DFT results

Ti3TaMn2 (P4/mmm, tetragonal)
functional: DFT (PBEsol)
electronic DOS in a window of about ±0.2 eV centered on the Fermi energy: 1.083 states/eV per atom
Voigt–Reuss–Hill shear modulus: 43.88 GPa
polycrystalline Young's modulus (Hill): 121.7 GPa
elastic constant C11: 313.4 GPa
elastic constant C12: 117.4 GPa
elastic constant C13: 128.4 GPa

V2Rh3 (Immm), (110) surface, 8.6 Å film
functional: vdW-DF3-opt2
electronic DOS in a window of about ±0.2 eV centered on the Fermi energy: 1.177 states/eV per atom